* bare Si(100), with buckled dimers (p(2×2)), band of the Si-Cl stretch of Cl bonded to Si (mixed with the motion of the slab's own bonds; one mode per cell) at the reacting site after the step SiMe3Cl → SiMe3* + Cl*, 1.2 nm² cell: PBEsol (remark: the product may have lower forms) harmonic wavenumber 500 cm-1
* α-cristobalite SiO2(101) with 4.9 NH2 per nm², band of the twist of NH2 bonded to Hf and Si (mixed with the wag of NH2 bonded to Hf and Si; the lower in wavenumber of 2 such; one mode per cell) at the reacting site after the step N-H* + HfCl4 → N-HfCl3* + HCl, 1.6 nm² cell: HSE06-D3(BJ) (remark: such values missed their lab check in r2SCAN+rVV10; one of several forms of this termination; the product may have lower forms) harmonic wavenumber 991 cm-1